DFT results

Compound & System & Functional & Calculated E_g (direct) [eV] \\
\hline
α-cristobalite-like carbon dioxide & -1.2% biaxial strain in the (001) plane & PBEsol & 6.665 \\